| Formula | Symmetry | System | Method | Result |
|---|---|---|---|---|
| Sr₂Hf₂Pb₂Bi | Cc, #9 | - | PBE | shortest Bi–neighbor distance in the first coordination shell 3.024 Å; maximum first-shell Bi–neighbour separation r_max 3.402 Å |
| GaAlNP | P3m1, #156 | - | PET-OMAD-S (machine-learned potential) | single-crystal elastic constant C44 46.92 GPa |
| KLiTa₂O₆ | R3, #146 | external pressure of 3 GPa | PBEsol | volumetric strain -3.358 % |
| BaPt5 | P6/mmm | -0.75% biaxial strain in the (0001) plane | r2SCAN | out-of-plane strain normal to (0001) 0.612 % |